Computed values

According to GGA-PBEsol, Si₃CGe₂ [P3m1] ((0001) in-plane biaxial strain of -3%) has a density of states within about 0.2 eV of the Fermi energy of 0.224 states/eV per atom, a strain energy per atom of 18.67 meV per atom and a ⟨σ_∥⟩ (tension positive) of -5.263 GPa.
According to GGA-PBEsol, Ni₃Co₄Mn [P4̄m2] (uniaxial strain ∥ [001]: +2%) has a density of states within about 0.2 eV of the Fermi energy of 1.152 states/eV per atom, a spin polarization P close to the Fermi level of -45.47 % and a maximum local spin moment of 2.900 μ_B.